| compound | space group | case | functional | remark | net spin moment of the cell [μB] | largest spin moment on one atom [μB] |
|---|---|---|---|---|---|---|
| Pb3ZrTi2O9 | P4mm | neutral vacancy on the oxygen sublattice (site 2 of 6), cell size N_atoms = 30 | PBEsol | doubtful | 0.125 | 0.062 |